Simulation summary

r2SCAN meta-GGA predicts that crystalline NiPt on amorphous ZrO2 with 4.5 O/nm² between them (remark: a learned potential made the glass) has a vacuum work function of the electrode cleaved from the insulator of 6.098 eV and a rigid work of separation of 1.819 J m-2.

r2SCAN+rVV10 gives cubic SrF2(110) on top of orthorhombic SrRuO3(100) (remark: this method missed its lab check) an out-of-plane static dielectric constant of the film material (bulk value) of 6.49 and a surface-normal component of the film material's bulk electronic dielectric tensor of 2.18.